## (2×2) phase of fcc-site O on Ir(111) at 1/4 ML coverage, surface Ir atom (bonded to H and 12 Ir; 3.5 Å below the adsorbate-free surface's top heavy atom) beside reacted Ta(NMe2)5 (split into C10H28N5Ta (on Ir and O) and 2 × H (on Ir)), coverage 0.98 per nm²
r2SCAN+rVV10 results
remark: other products may be lower
length of the Ir–H bond: 1.81 Å
shortest Ir–Ir bond length: 2.62 Å
longest Ir–Ir bond length: 3.10 Å